Computed values

* AuCuSe2 (space group C2/m, no. 12): r2SCAN+rVV10 L* 79, CIELAB a* -4, colour coordinate b* 7, chroma (C*ab) 8
* CaLaPd4Sn2 (space group P-6m2, no. 187): r2SCAN L* 69, CIELAB a* 9, colour coordinate b* 5, chroma (C*ab) 11
* AuGa3Ge2Y3 (space group P-62m, no. 189): r2SCAN L* 78, CIELAB a* 1, colour coordinate b* -5, chroma (C*ab) 5
* BiLu2O2 (space group I4/mmm, no. 139): r2SCAN L* 70, CIELAB a* 23, colour coordinate b* 43, chroma (C*ab) 48
* Hf4Ru3Rh (space group Pmmm): r2SCAN L* 73, CIELAB a* 2, colour coordinate b* 3, chroma (C*ab) 4
* Ag8Sn3 (space group C2/m, no. 12): r2SCAN L* 87, CIELAB a* 1, colour coordinate b* 4, chroma (C*ab) 4
* CoPd (space group Cmmm, no. 65): r2SCAN L* 83, CIELAB a* 0.00, colour coordinate b* 2, chroma (C*ab) 2
* Al4Ba2In3Sn (space group P-4m2, no. 115): r2SCAN L* 83, CIELAB a* 0.00, colour coordinate b* -2, chroma (C*ab) 2
* Mg4IrPdGe2 (space group P-6m2): r2SCAN L* 77, CIELAB a* 1, colour coordinate b* 4, chroma (C*ab) 4
* Cu2GeTe4 (space group I-42m, no. 121): r2SCAN+rVV10 L* 54, CIELAB a* 7, colour coordinate b* -11, chroma (C*ab) 13
* BiHf2Pt9 (space group P4/mmm, no. 123): r2SCAN L* 80, CIELAB a* 1, colour coordinate b* -1, chroma (C*ab) 1
* Li2Pd (space group P6/mmm, no. 191): r2SCAN L* 83, CIELAB a* -4, colour coordinate b* 0.00, chroma (C*ab) 4
* Mn4Ti5V (space group P4/mmm, no. 123): r2SCAN L* 73, CIELAB a* 2, colour coordinate b* 1, chroma (C*ab) 2
* ScTe (space group Fm-3m, no. 225): r2SCAN+rVV10 L* 45, CIELAB a* 23, colour coordinate b* -16, chroma (C*ab) 28
* Y3ZnAl3Si2 (space group P-62m): r2SCAN L* 80, CIELAB a* 0.00, colour coordinate b* -1, chroma (C*ab) 1
* InLa2Ni2Pd5 (space group P4/mbm, no. 127): r2SCAN L* 78, CIELAB a* 2, colour coordinate b* 2, chroma (C*ab) 3
* Fe2NiCuN (space group P4/mmm): r2SCAN L* 73, CIELAB a* -2, colour coordinate b* 4, chroma (C*ab) 5
* Ba2CuGe2Si (space group Fmmm, no. 69): r2SCAN L* 71, CIELAB a* -1, colour coordinate b* 3, chroma (C*ab) 4
* AgPd2Zr2 (space group P4/mbm, no. 127): r2SCAN L* 76, CIELAB a* -3, colour coordinate b* 2, chroma (C*ab) 3
* La3Ir2Ge7 (space group Cmmm): r2SCAN L* 78, CIELAB a* -3, colour coordinate b* 2, chroma (C*ab) 4
* GaMg2RuSr (space group P4/mmm, no. 123): r2SCAN L* 69, CIELAB a* -2, colour coordinate b* 6, chroma (C*ab) 6
* Ag2GaAl4 (space group R-3m): r2SCAN L* 91, CIELAB a* 1, colour coordinate b* -1, chroma (C*ab) 1
* Ag6Ga5 (space group C2/m, no. 12): r2SCAN L* 92, CIELAB a* 0.00, colour coordinate b* 1, chroma (C*ab) 1
* Nb2Rh3Pt (space group Cmmm): r2SCAN L* 83, CIELAB a* 0.00, colour coordinate b* 1, chroma (C*ab) 1
* PaSc3Tc3 (space group R3m): r2SCAN L* 79, CIELAB a* 0.00, colour coordinate b* 0.00, chroma (C*ab) 0.00
* La3CSb (space group Pm-3m): r2SCAN+rVV10 L* 59, CIELAB a* -1, colour coordinate b* -9, chroma (C*ab) 9
* CaCu9Y2 (space group R-3m, no. 166): r2SCAN L* 84, CIELAB a* -1, colour coordinate b* 9, chroma (C*ab) 9
* O2P3Sr6 (space group I4/mmm, no. 139): r2SCAN+rVV10 L* 46, CIELAB a* -2, colour coordinate b* -9, chroma (C*ab) 10
* AuLa2Pt (space group Amm2, no. 38): r2SCAN L* 72, CIELAB a* 11, colour coordinate b* 7, chroma (C*ab) 13
* Ca2MgSn5 (space group Pbam): r2SCAN L* 91, CIELAB a* 0.00, colour coordinate b* 3, chroma (C*ab) 3
* Bi2NbPd9 (space group P4/mmm, no. 123): r2SCAN L* 83, CIELAB a* 0.00, colour coordinate b* 5, chroma (C*ab) 5
* Al9Ir3Sr2 (space group Cmcm, no. 63): r2SCAN L* 71, CIELAB a* -1, colour coordinate b* -4, chroma (C*ab) 4